DFT results

OFR2 gives a neutral native O interstitial in RuIrO4 (No. 65) (supercell size: 24 atoms) a mean density of states in a window of roughly ±0.4 eV centred on E_F of 0.524 states/eV per atom. r2SCAN+rVV10 predicts that Hf5MnFe4 (No. 123) (remark: doubtful) has a maximum local spin moment of 0.967 μB. GGA-PBEsol gives Pb substituting for As in Ba2Pt6GeAs (R-3m) (1 in 4) a mean density of states in a window of roughly ±0.4 eV centred on E_F of 0.411 states/eV per atom. GGA-PBEsol predicts that Ge on the Bi site in Zn2BiVO6 (No. 2) (on 1 of 4 sublattice sites) has a ΔE_sub of 0.9 eV.